Relaxed structures from a DFT study of Cu on Al's site at the Al core of the 30° Shockley partial in AlAs (F-43m)

They can include metastable forms and reference structures, such as a clean host or a free molecule. Learned potentials proposed many of the starting structures, and made any amorphous part.

The defect in the dipole's cell (Al287As288Cu), relaxed in r2SCAN:
576
Lattice="21.4726 -19.6914 0.9582 20.3661 19.6914 -0.876 0 0 16.0645" pbc="T T T"
As 12.512 9.417 -0.371
Al 14.847 10.235 -0.257
Al 28.77 10.233 -0.313
As 17.219 6.141 -0.2
As 24.188 6.129 -0.164
Al 26.5 6.948 -0.217
Al 19.544 6.952 -0.166
As 19.514 9.41 -0.187
As 26.464 9.405 -0.229
Al 21.835 10.223 -0.18
As 14.87 12.7 -0.242
As 21.833 12.682 -0.152
Al 17.203 13.517 -0.166
Al 24.147 13.498 -0.18
As 21.946 2.854 -0.078
Al 17.29 3.687 -0.13
Al 24.258 3.671 -0.098
As 17.264 15.978 -0.092
As 24.169 15.957 -0.108
Al 19.598 16.809 -0.06
Al 15.242 0.417 0.045
Al 22.076 0.398 0.045
As 12.996 -0.46 0.129
Al 19.902 -2.871 0.172
Al 26.896 -2.872 0.242
Al 13.016 -2.923 0.281
As 29.336 -6.962 0.393
As 31.679 -3.612 0.388
Al 10.743 -6.308 0.463
Al 31.664 -6.089 0.485
As 10.779 -3.896 0.469
As 8.401 -7.015 0.591
Al 6.101 -2.902 0.706
Al 34.028 -2.811 0.801
As 6.148 -0.428 0.845
Al 3.908 0.443 0.946
As 41.246 -0.417 1.035
Al 38.933 0.413 1.073
As 34.183 -0.361 1.153
As 4.236 2.886 1.199
Al 6.595 3.686 1.27
Al 34.531 3.742 1.447
As 6.653 6.146 1.373
As 34.58 6.195 1.5
As 32.22 3.026 1.63
Al 8.999 6.934 1.557
Al 11.345 10.263 1.615
As 11.441 2.819 1.667
As 13.707 6.139 1.713
Al 29.95 7.016 1.668
As 29.935 9.461 1.683
As 9.597 -0.614 1.755
Al 13.765 3.68 1.789
Al 27.727 3.68 1.845
As 27.662 6.143 1.786
Al 23.028 6.945 1.843
Al 16.039 6.956 1.793
As 16.021 9.416 1.763
As 22.993 9.404 1.825
Al 18.349 10.231 1.817
Al 25.308 10.217 1.787
As 18.361 12.692 1.843
As 25.298 12.675 1.813
As 18.461 2.861 1.902
As 25.422 2.857 1.918
Al 20.781 3.675 1.919
As 20.709 6.132 1.851
Al 20.685 13.511 1.864
As 20.736 15.972 1.941
Al 23.055 16.804 1.925
As 30.057 -0.435 1.972
Al 25.548 0.399 2.048
As 16.311 -0.413 2.108
As 23.246 -0.425 2.067
Al 11.787 0.405 2.055
Al 18.617 0.409 2.066
As 18.747 -16.818 2.182
Al 21.064 -15.989 2.153
As 21.139 -13.528 2.238
As 21.076 -3.694 2.189
Al 16.44 -2.87 2.214
Al 23.393 -2.879 2.197
Al 16.521 -12.691 2.296
Al 23.462 -12.71 2.251
As 16.528 -10.235 2.327
As 23.487 -10.249 2.283
Al 18.841 -9.422 2.283
Al 25.815 -9.435 2.328
As 18.82 -6.965 2.269
As 25.807 -6.975 2.304
Al 14.181 -6.163 2.35
Al 21.136 -6.15 2.255
As 14.141 -3.704 2.309
As 28.092 -3.696 2.288
Al 30.415 -2.835 2.323
Al 32.198 0.668 2.277
Al 28.135 -6.153 2.375
Al 9.563 -3.016 2.394
As 30.495 -10.281 2.474
Al 11.892 -9.448 2.463
As 11.879 -6.999 2.496
As 32.837 -6.951 2.521
Al 7.24 -6.208 2.611
Al 35.179 -6.155 2.716
As 7.253 -3.756 2.665
Al 7.498 0.415 2.732
As 35.234 -3.693 2.787
Al 37.587 -2.883 2.885
As 2.833 -0.422 2.958
Al 0.539 0.42 3.002
As 37.809 -0.428 3.078
Al 35.507 0.38 3.138
As 7.819 2.825 3.263
As 35.661 2.859 3.417
Al 33.432 6.996 3.529
Al 10.188 3.592 3.607
As 10.181 6.075 3.594
As 12.512 9.415 3.646
Al 31.146 3.822 3.68
As 31.103 6.256 3.669
Al 12.511 6.939 3.699
Al 28.778 10.246 3.706
As 14.945 2.857 3.837
As 17.212 6.134 3.816
Al 26.505 6.956 3.796
As 19.514 9.41 3.828
As 26.471 9.414 3.787
Al 14.847 10.232 3.76
Al 21.836 10.227 3.835
As 14.868 12.697 3.776
Al 24.161 13.51 3.835
As 21.954 2.857 3.938
As 28.892 2.859 3.85
Al 17.278 3.676 3.89
Al 24.264 3.676 3.917
As 24.194 6.134 3.853
Al 19.539 6.95 3.85
As 21.843 12.69 3.862
Al 17.201 13.511 3.854
As 17.258 15.971 3.935
As 24.214 15.976 3.905
Al 29.002 0.383 4.022
Al 19.588 16.803 3.961
As 19.8 -0.418 4.072
As 26.698 -0.424 4.086
Al 15.087 0.409 4.082
Al 22.101 0.403 4.066
As 22.218 -16.811 4.153
Al 17.596 -15.993 4.206
Al 24.549 -15.983 4.17
As 17.609 -3.695 4.219
As 24.575 -3.698 4.227
Al 19.916 -2.874 4.19
As 12.748 -0.427 4.192
As 17.666 -13.527 4.288
As 24.625 -13.523 4.262
Al 19.981 -12.705 4.254
Al 26.958 -12.709 4.329
As 19.999 -10.244 4.288
As 26.994 -10.244 4.349
Al 15.374 -9.428 4.347
Al 22.32 -9.427 4.287
As 15.354 -6.973 4.341
As 22.305 -6.968 4.271
Al 17.662 -6.151 4.28
Al 24.63 -6.156 4.298
Al 12.957 -2.882 4.302
Al 26.898 -2.873 4.264
As 13.069 -10.252 4.437
As 29.344 -6.95 4.406
As 31.704 -3.591 4.396
Al 29.33 -9.426 4.457
Al 10.688 -6.147 4.488
Al 31.674 -6.081 4.495
As 10.644 -3.655 4.5
As 8.393 -6.991 4.61
Al 6.171 -2.899 4.717
Al 34.086 -2.856 4.803
As 6.431 -0.432 4.811
Al 4.088 0.414 4.931
Al 32.289 0.669 4.879
As 41.22 -0.424 5.07
Al 38.929 0.417 5.119
As 34.435 -0.442 5.196
As 4.264 2.871 5.205
Al 6.612 3.677 5.268
As 6.662 6.141 5.377
Al 34.575 3.762 5.452
As 34.596 6.208 5.52
Al 9.003 6.935 5.566
Al 11.346 10.265 5.629
As 11.396 2.789 5.707
As 32.292 2.997 5.664
As 13.695 6.12 5.733
Al 29.954 7.01 5.695
As 29.937 9.455 5.702
Al 13.741 3.655 5.815
Al 27.726 3.683 5.843
As 27.662 6.144 5.8
Al 16.031 6.944 5.809
As 16.018 9.406 5.778
As 22.99 9.404 5.841
Al 18.347 10.225 5.833
Al 25.304 10.215 5.802
As 25.291 12.67 5.833
As 18.465 2.862 5.915
As 25.424 2.857 5.934
Al 20.782 3.677 5.932
As 20.709 6.134 5.866
Al 23.026 6.947 5.857
As 18.364 12.686 5.859
Al 20.687 13.509 5.878
Al 23.062 16.809 5.928
As 30.307 -0.356 6.028
As 20.742 15.971 5.951
As 16.327 -0.42 6.061
As 23.257 -0.421 6.098
Al 18.625 0.409 6.051
Al 25.563 0.401 6.082
As 18.748 -16.813 6.199
Al 21.065 -15.983 6.17
As 21.082 -3.69 6.213
Al 16.439 -2.876 6.213
Al 23.4 -2.876 6.219
As 21.139 -13.522 6.255
Al 16.536 -12.683 6.313
Al 23.461 -12.698 6.268
As 16.534 -10.228 6.349
As 23.492 -10.238 6.298
Al 18.847 -9.417 6.302
Al 25.821 -9.423 6.347
As 18.823 -6.96 6.292
As 25.821 -6.96 6.319
Al 14.184 -6.171 6.349
Al 21.14 -6.147 6.275
As 14.141 -3.713 6.286
As 28.128 -3.669 6.299
Al 30.456 -2.797 6.335
Al 11.657 0.391 6.274
Al 11.894 -9.455 6.444
As 11.882 -7.008 6.441
Al 28.153 -6.135 6.39
As 30.496 -10.279 6.487
As 32.836 -6.947 6.537
Al 7.232 -6.216 6.64
Al 9.534 -3.011 6.632
Al 35.183 -6.169 6.741
As 7.228 -3.769 6.719
As 35.238 -3.707 6.823
Al 37.588 -2.884 6.915
As 2.87 -0.415 6.909
Al 0.573 0.422 6.982
Al 7.364 0.44 6.955
As 37.809 -0.425 7.135
Al 35.532 0.45 7.193
As 9.538 -0.605 7.254
As 7.779 2.859 7.3
As 35.682 2.9 7.443
Al 33.434 7.009 7.546
Al 10.164 3.609 7.637
As 10.172 6.087 7.612
Al 31.137 3.759 7.677
As 31.122 6.208 7.683
Al 12.507 6.942 7.715
As 12.512 9.417 7.66
Al 28.767 10.235 7.72
As 14.967 2.859 7.85
As 17.217 6.143 7.832
Al 26.497 6.947 7.812
As 19.512 9.411 7.846
As 26.463 9.404 7.801
Al 14.85 10.226 7.777
As 14.876 12.688 7.795
As 28.873 2.886 7.87
Al 17.287 3.688 7.902
Al 24.259 3.674 7.932
As 24.186 6.131 7.867
Al 19.542 6.953 7.866
Al 21.832 10.224 7.852
As 21.831 12.683 7.882
Al 17.208 13.508 7.871
Al 24.145 13.499 7.853
As 24.167 15.959 7.926
Al 29.084 0.442 8.005
As 21.948 2.856 7.953
As 17.274 15.969 7.953
Al 19.607 16.805 7.978
As 19.767 -0.414 8.091
As 26.78 -0.412 8.092
Al 15.238 0.417 8.076
Al 22.08 0.4 8.084
As 22.228 -16.809 8.163
Al 17.626 -15.98 8.233
Al 24.559 -15.983 8.176
As 17.592 -3.687 8.236
As 24.596 -3.686 8.242
Al 19.904 -2.87 8.205
As 12.993 -0.46 8.16
As 17.676 -13.518 8.308
As 24.629 -13.523 8.269
Al 19.99 -12.699 8.274
Al 26.965 -12.717 8.339
As 20.008 -10.238 8.305
Al 22.328 -9.421 8.305
As 22.316 -6.961 8.287
Al 17.652 -6.146 8.297
Al 24.641 -6.146 8.314
Al 13.014 -2.924 8.313
Al 26.925 -2.867 8.279
As 26.996 -10.25 8.364
Al 15.365 -9.421 8.365
As 15.339 -6.964 8.36
As 29.341 -6.953 8.424
As 31.689 -3.603 8.42
As 13.05 -10.228 8.454
Al 29.33 -9.43 8.473
Al 10.742 -6.308 8.495
Al 31.671 -6.093 8.517
As 10.777 -3.896 8.5
As 8.399 -7.014 8.624
Al 6.099 -2.9 8.739
Al 34.057 -2.883 8.826
As 6.147 -0.427 8.879
Al 3.907 0.444 8.982
As 41.287 -0.423 9.08
Al 38.992 0.418 9.137
As 34.34 -0.424 9.162
As 4.234 2.887 9.232
Al 6.594 3.686 9.302
As 6.652 6.146 9.405
Al 34.603 3.764 9.495
As 34.592 6.209 9.536
Al 8.998 6.933 9.589
Al 11.344 10.262 9.647
As 11.44 2.819 9.698
As 32.278 3.046 9.719
As 13.706 6.139 9.746
Al 29.954 7.008 9.699
As 29.938 9.454 9.709
As 9.595 -0.614 9.787
Al 32.311 0.661 9.815
Al 13.764 3.68 9.821
As 27.662 6.147 9.815
Al 16.039 6.955 9.827
As 16.02 9.415 9.8
Al 25.306 10.218 9.818
As 25.297 12.675 9.844
As 18.459 2.862 9.932
As 25.42 2.857 9.944
Al 20.778 3.677 9.948
Al 27.718 3.688 9.887
As 20.707 6.134 9.882
Al 23.025 6.948 9.874
As 22.991 9.405 9.857
Al 18.349 10.23 9.853
As 18.361 12.69 9.882
Al 20.685 13.509 9.9
As 20.737 15.97 9.981
Al 23.056 16.804 9.961
As 16.307 -0.414 10.139
As 23.274 -0.419 10.093
As 30.191 -0.402 10.116
Al 11.785 0.405 10.088
Al 18.612 0.41 10.096
Al 25.586 0.402 10.083
As 18.765 -16.811 10.225
Al 21.079 -15.983 10.19
As 21.085 -3.688 10.22
Al 16.439 -2.871 10.245
Al 23.404 -2.874 10.23
As 21.146 -13.522 10.272
Al 16.536 -12.683 10.332
Al 23.469 -12.704 10.284
As 23.494 -10.242 10.315
Al 18.847 -9.417 10.316
As 18.824 -6.96 10.301
As 25.819 -6.963 10.337
Al 21.142 -6.145 10.286
As 14.139 -3.705 10.34
As 28.122 -3.674 10.327
As 16.533 -10.229 10.36
Al 25.822 -9.426 10.362
Al 14.18 -6.164 10.381
Al 28.15 -6.14 10.412
Al 9.562 -3.015 10.426
Al 30.466 -2.857 10.398
As 30.494 -10.281 10.506
Al 11.893 -9.449 10.494
As 11.879 -7.001 10.526
As 32.834 -6.952 10.557
Al 7.238 -6.206 10.643
As 7.252 -3.755 10.697
Al 35.181 -6.169 10.751
As 35.234 -3.712 10.832
Al 7.498 0.416 10.766
Al 37.584 -2.888 10.922
As 2.84 -0.423 10.999
As 37.814 -0.429 11.107
Al 0.547 0.419 11.054
Al 35.533 0.42 11.228
As 7.818 2.825 11.296
As 35.678 2.887 11.48
Al 10.188 3.592 11.64
As 10.181 6.074 11.627
Al 33.434 6.999 11.573
As 31.108 6.244 11.691
Al 12.511 6.94 11.731
As 12.511 9.415 11.679
Al 28.778 10.246 11.733
Al 31.118 3.808 11.786
As 17.212 6.134 11.85
Al 26.502 6.959 11.828
As 26.47 9.416 11.816
Al 14.845 10.236 11.797
As 14.863 12.701 11.818
As 14.945 2.857 11.869
As 28.864 2.875 11.891
Al 17.278 3.676 11.922
Al 24.258 3.677 11.946
As 24.191 6.135 11.881
Al 19.539 6.949 11.884
As 19.514 9.409 11.863
Al 21.836 10.226 11.869
As 21.844 12.688 11.897
Al 17.196 13.514 11.89
Al 24.162 13.508 11.869
As 24.216 15.974 11.94
As 21.949 2.857 11.965
As 17.249 15.974 11.976
Al 19.581 16.803 11.998
As 19.799 -0.418 12.096
As 26.742 -0.414 12.111
Al 15.085 0.41 12.114
Al 22.099 0.402 12.083
As 22.221 -16.811 12.193
Al 24.551 -15.983 12.206
As 17.609 -3.694 12.249
Al 19.916 -2.873 12.219
As 12.748 -0.427 12.224
Al 29.053 0.424 12.165
Al 17.614 -15.982 12.252
As 17.674 -13.518 12.326
As 24.625 -13.524 12.295
Al 19.987 -12.7 12.289
As 20.003 -10.239 12.321
Al 22.323 -9.423 12.319
As 22.309 -6.964 12.302
Al 17.662 -6.15 12.311
Al 24.634 -6.151 12.331
As 24.584 -3.692 12.257
Al 12.957 -2.882 12.333
Al 26.91 -2.867 12.307
Al 26.958 -12.711 12.362
As 26.992 -10.247 12.382
Al 15.374 -9.426 12.381
As 15.354 -6.972 12.373
As 29.338 -6.958 12.443
As 13.068 -10.25 12.468
Al 29.327 -9.431 12.49
Al 10.688 -6.147 12.519
Al 31.667 -6.09 12.537
As 10.644 -3.656 12.531
As 31.698 -3.613 12.461
As 8.393 -6.992 12.638
Al 6.172 -2.899 12.751
Al 34.068 -2.82 12.827
As 6.434 -0.433 12.846
Al 4.092 0.412 12.969
As 34.239 -0.399 13.088
As 41.199 -0.423 13.11
Al 38.898 0.41 13.173
As 4.265 2.869 13.24
Al 6.613 3.676 13.301
As 6.662 6.139 13.41
Al 34.518 3.777 13.507
Cu 32.246 0.669 13.558
As 34.597 6.223 13.559
Al 9.003 6.934 13.599
As 11.397 2.789 13.74
As 32.266 2.977 13.698
Al 29.954 7.012 13.724
As 29.936 9.458 13.726
Al 11.345 10.264 13.663
Al 13.742 3.655 13.847
As 13.695 6.12 13.766
As 27.658 6.153 13.83
Al 16.031 6.946 13.843
As 16.017 9.408 13.813
Al 25.306 10.213 13.835
As 18.465 2.861 13.946
Al 27.705 3.694 13.894
As 20.71 6.132 13.898
Al 23.028 6.945 13.89
As 22.992 9.402 13.873
Al 18.347 10.226 13.866
As 18.363 12.687 13.892
As 25.293 12.669 13.866
Al 20.686 13.509 13.911
As 25.408 2.856 13.96
Al 20.783 3.676 13.963
As 20.741 15.97 13.984
Al 23.06 16.808 13.961
As 16.328 -0.42 14.092
As 23.239 -0.425 14.112
As 30.263 -0.388 14.126
Al 18.627 0.408 14.079
Al 25.541 0.397 14.091
As 18.745 -16.819 14.244
Al 21.061 -15.987 14.21
As 21.078 -3.692 14.242
Al 16.44 -2.876 14.244
Al 23.395 -2.878 14.246
As 21.136 -13.526 14.29
Al 16.533 -12.676 14.35
Al 23.457 -12.703 14.302
As 23.486 -10.245 14.331
Al 18.847 -9.415 14.335
As 18.822 -6.959 14.323
Al 21.138 -6.148 14.306
As 14.141 -3.712 14.318
As 28.104 -3.697 14.34
Al 11.659 0.391 14.307
As 16.535 -10.222 14.382
Al 25.814 -9.433 14.38
As 25.808 -6.975 14.353
Al 14.184 -6.17 14.381
Al 28.136 -6.151 14.427
Al 30.418 -2.797 14.389
As 30.495 -10.282 14.52
Al 11.893 -9.454 14.477
As 11.882 -7.006 14.472
As 32.832 -6.952 14.574
Al 7.234 -6.218 14.672
Al 9.536 -3.012 14.664
Al 35.168 -6.141 14.775
As 7.231 -3.771 14.751
As 35.207 -3.678 14.86
Al 37.556 -2.865 14.944
As 2.863 -0.416 14.942
Al 0.561 0.418 15.016
Al 7.368 0.44 14.988
As 37.683 -0.403 15.151
Al 35.341 0.435 15.168
As 9.541 -0.605 15.287
As 7.781 2.859 15.333
As 35.642 2.884 15.472
As 10.173 6.087 15.645
Al 33.419 7.012 15.582
Al 10.166 3.61 15.67
Al 31.119 3.775 15.674
As 31.103 6.228 15.717
Al 12.508 6.943 15.748
As 14.969 2.859 15.882
As 28.854 2.875 15.89
Al 28.979 0.41 15.996
As 19.764 -0.416 16.121
As 26.686 -0.424 16.115
As 22.227 -16.813 16.199
Al 24.557 -15.986 16.209
Al 17.584 -15.994 16.263
As 17.665 -13.528 16.341
As 24.627 -13.527 16.302
Al 19.978 -12.707 16.307
As 20 -10.246 16.337
Al 22.319 -9.429 16.338
As 22.305 -6.971 16.32
Al 24.628 -6.157 16.346
Al 17.651 -6.146 16.329
As 17.591 -3.688 16.267
As 24.573 -3.7 16.274
Al 26.962 -12.721 16.372
As 26.993 -10.255 16.396
Al 15.362 -9.42 16.398
As 15.338 -6.962 16.393
As 13.047 -10.224 16.488
Al 29.327 -9.435 16.505
